First-principles data

## ScMg14In (space group P4/mmm, tetragonal)
r2SCAN results
product of resistivity and electron mean free path along the least favourable axis: 13.4 ×10⁻¹⁶ Ω m²

## GeP2Se6 (space group R3, rhombohedral)
r2SCAN+rVV10 results
average Bader volume of Ge: 13.9 Å^3
average Bader volume of P: 15.1 Å^3
average Bader volume of Se: 29.8 Å^3

## β-TlInS2
r2SCAN+rVV10 results
valence-band separation E_v1 − E_v2: 0.53 eV

## C12H10MnN2O6 (space group C2/c, monoclinic)
r2SCAN+rVV10 shifted to the HSE06 gap results
long-wavelength index of refraction: 1.82
optical dielectric constant: 3.32
index of refraction at 589 nm: 1.89
birefringence Δn at long wavelengths: 0.350
birefringence at 589 nm: 0.411
Abbe number: 13

## Dy6FeSb2 (space group P-62m, hexagonal)
r2SCAN+rVV10 results
color coordinate L*: 70
a* (CIELAB colour): 2
color parameter b*: 5
colour coordinate C* (CIELAB): 5

## Sr2Ag3Sn5 (space group Ibam, orthorhombic)
r2SCAN results
average net Bader charge per Sr atom: 1.43 e
average net Bader charge per Ag atom: -0.52 e
average net Bader charge per Sn atom: -0.26 e

## Pd3Pt4Zn (space group C2/m, monoclinic)
r2SCAN results
N(E_F) including spin-orbit coupling: 1.15 per eV per atom

## C6H12N2O7P2 (space group P-1, triclinic)
r2SCAN+rVV10 results
second-order elastic constant C24: 1.2 GPa
second-order elastic constant C25: 2.1 GPa
second-order elastic constant C26: -1.6 GPa
second-order elastic constant C34: 0.5 GPa
second-order elastic constant C35: 5.5 GPa
second-order elastic constant C36: -1.9 GPa